First-principles data

Within r²SCAN, BePbGe2P4 (space group I-4) is found to have a density of 4.684 g/cm³, a mean distance to the nearest neighbour of 2.318 Å, a lattice constant a of 5.683 Å, a lattice constant c of 10.65 Å and a mean distance from the Pb site to its 4 nearest neighbours of 2.740 Å.

Na4Se3S (space group P3m1) was studied in LDA, where its lowest optical phonon at the zone centre (negative if imaginary) equals 46.32 cm⁻¹.

Li2Ga2SeS3 (space group C2) was studied in r²SCAN, where its static permittivity equals 7.5.

ilmenite-type LiAsO3 was studied in PBEsol, where its calculated band gap equals 3.64 eV.

NbMo (space group Imma) was studied in r²SCAN, where its density of states within about 0.4 eV of the Fermi level equals 0.691 states/eV per atom and its highest zone-centre vibration of the computed cell equals 258.8 cm⁻¹.

Sr2Sc2O5 (space group C2/m) was studied in HSE06, where its calculated smallest direct gap equals 5.296 eV.

SrAuGe3 (space group I4mm) was studied in PBEsol, where its resistivity times mean free path, ρλ (along c) equals 67.00 10⁻¹⁶ Ω m².

BaSr2Mn2O8 (space group R3m) was studied in r²SCAN, where its volume equals 14.4 Å³ per atom.